Calculated properties

We ran PBEsol on delafossite CuInO2 in R-3m and found that its lowest optical-branch frequency at the BZ center (negative for an imaginary mode) is 125.4 cm^-1.
We ran PET-OMat-S (machine-learned potential) on Cd4Co in Ibam and found that its lowest optical-branch frequency at the BZ center (negative for an imaginary mode) is 31.25 cm^-1.